Hf6Ge7Se7 (space group No. 129)
functional: r2SCAN+rVV10
G: 71 GPa
modulus of elasticity in tension: 173 GPa

intermetallic ZrIr2Zn (space group No. 225)
functional: r2SCAN meta-GGA
G: 87 GPa
modulus of elasticity in tension: 232 GPa